Calculated properties

clean (0001) surface of ruthenium, reaction [C3H9OSi]* + Hf(NMe2)4 → NMe2* + [C3H9OSi]Hf(NMe2)3* (Hf(NMe2)4 = tetrakis(dimethylamido)hafnium) at a full inhibitor layer of methoxytrimethylsilane (bound by SiMe3(OMe) → SiC4H11O* + ½ H2; 2.5 per nm²), simulation cell cross-section 1.57 nm² by r²SCAN+rVV10 (remark: not checked against measurements) → ΔE$_{rxn}$ (separated reactants → adsorbed products) 0.21 eV
reaction Mo(C6H6)* + O* → Mo(cyclo[CCHCHCHCHCH])* + OH* on Mo(111) by optB88-vdW//rev-vdW-DF2 (remark: this method puts whole depositions too far uphill) → reaction energy with each species adsorbed separately 0.55 eV